First-principles data

the gas-phase reaction HfCpCl3 → HfCl3 + Cp was studied in PBE0-D3(BJ), where its shortest Hf-C distance to the leaving ligand in the reactant equals 2.472 Å, its longest Hf-C distance to the leaving ligand in the reactant equals 2.480 Å, its total Wiberg-Mayer bond order to the leaving ligand equals 1.27, its Bader charge on the leaving ligand in the reactant equals -0.43 e and its electronic dissociation energy to unrelaxed fragments equals 503 kJ/mol.
Within r2SCAN+rVV10, pseudomorphic Zn/V(110) (2 ML thick) (remark: the slab's magnetism may be an artefact) is found to have a work function of 4.76 eV, a shortest distance from the first layer to substrate V of 2.64 Å, a Bader charge per atom of the first layer of -0.25 e and a magnitude of the top layer's Hirshfeld spin moment per atom of 0.00 μB.
Within ωB97M(2)//PBE0-D3(BJ), the gas-phase reaction SiH3(StBu) → SiH3(SH) + Me2C=CH2 (remark: not checked against measurements) is found to have a reaction enthalpy at 298 K of 76.8 kJ/mol.
The etch step *HfBr + HBr(g) → *HfBr-Br + H (on 1 O) (HBr splitting its H-Br bond; once the site has reacted with 1 HBr) on clean surface of amorphous HfO₂ (1.19 nm² surface cell) was studied in r2SCAN+rVV10 (remark: one patch of a glass that a learned potential made), where its zero-point correction to the activation barrier (from the adsorbed state) equals 0.02 eV, its zero-point correction to the transition-state energy (relative to the separated reactants) equals 0.06 eV and its zero-point correction to the adsorption energy before reaction equals 0.05 eV.